First-principles data

With rMS-RPBEl, we obtain for rhombohedral SnY2C (space group R-3m, rhombohedral) a density of states within about 0.2 eV of the Fermi energy of 0.298 states/eV per atom and an average Fermi velocity of 6.205 10⁵ m/s.